DFT results

Formula	Symmetry	Case	Theory	Result
Hf₃TiC₂S₂	P3m1	-	GGA-PBEsol	density of states within about 0.4 eV of the Fermi energy 0.227 states/eV per atom
Tl₂MnSnTe₄	I4̄2m	+1% isotropic strain within the (001) plane	HSE	computed E_gap 1.15 eV
MnAgIn₂Te₄	I4̄2m	-3% isotropic strain within the (001) plane	HSEsol	maximum atom-resolved spin moment 4.353 μ_B
SnC₉Si₂	P4̄m2	uniaxial strain ∥ [110]: +3.6%	PET-MAD-S 1.6 (machine-learned potential)	strain energy Es 13.48 meV per atom; applied uniaxial stress (σ > 0 for tension) 14.45 GPa
Ti₄RuFe₃	P4/mmm	-	GGA-PBEsol	density of states within about 0.4 eV of the Fermi energy 0.498 states/eV per atom
chalcopyrite CdGeP2	I-42d	+4.5% biaxial strain in the (001) plane, other dimensions held	GGA-PBEsol	strain energy Es 41.33 meV per atom; mean in-plane stress σ∥ (positive = tensile) 6.090 GPa
MgSc₂Ni	P4/mmm	-	WC	computed E_gap 0.00 eV
CoAg₆Al	P4/mmm	+2.25% isotropic strain within the (001) plane	TM	computed E_gap 0.00 eV